DFT results

Mn4CuS8 (F-43m), (001) surface, 13.8 Å film by WC (remark: not the ground state) -> net spin moment 0.93 μB/atom
FeZn3 (I4/mmm) by DFT (r2SCAN) -> net spin moment 0.56 μB/atom
Ti5NiGa4 (P4/mmm), (101) surface, 11.0 Å film by r²SCAN+rVV10 (remark: doubtful) -> net spin moment 0.22 μB/atom
Ba2CaFeO6 (Fm-3m) by DFT (LDA) -> net spin moment 0.39 μB/atom
Fe3Ir (R-3m), (0001) face, 3.4 Å thin film by DFT-PBEsol -> net spin moment 2.18 μB/atom
Sc4Ru3Co (I4/mmm), (100) surface, 6.7 Å film by r²SCAN+rVV10 -> net spin moment 0.28 μB/atom
MnCuFeGe3 (Imma) by SOGGA -> net spin moment 0.43 μB/atom
MnFe4Ni (Amm2), (010) surface, 7.1 Å film by hybrid DFT (HSE06) -> net spin moment 2.82 μB/atom